{"compound": "cubic GaAs", "system": "gallium monovacancy, charge -1, spin 1, about C3v symmetry, nucleus: As with 3 Ga at 2.43 Å, 3.63 Å from the atom with the most spin", "method": "DFT-HSE06", "remark": "probably depends on the cell's size; rough, as it's sensitive to the k-mesh", "CQ(⁷⁵As) [MHz]": -49.9, "asymmetry of the EFG tensor": 0.00}